Calculated properties

[HSE06 on r2SCAN geometries] GaAs in F-43m, C on Ga's site at the As core of the Lomer edge dislocation, Burgers vector 1/2⟨110⟩, line along ⟨110⟩, glide plane (001), core structure: 5/7 ring, one defect per 16.0 Å of line (remark: the same calculation in r2SCAN missed its lab check in Si; includes the potential of a charged line, which depends on the cell; the crystal between the cell's cores is strongly sheared): dislocation binding energy of the defect with charge +1, positive if attractive = 1.21 eV
[PBEsol on HSE06 geometries] α-Al2O3 in R-3c, Zr on Al's site next to interstitial H, charge -1, spin 1/2, about C1 symmetry, nucleus: O with 4 Al at 1.85 to 1.99 Å, 3.21 Å from the atom with the most spin: ¹⁷O isotropic hyperfine coupling constant = -9.75 MHz, ¹⁷O anisotropic hfi parameter (A∥ − a)/2 = -0.92 MHz, quadrupolar coupling constant χ of oxygen-17 = 2.20 MHz, Voronoi spin population of the atom = 0.016 electrons